Simulation summary

* MnCuGa in P63/mmc, #194: DFT-PBEsol net magnetic moment 0.94 μB per atom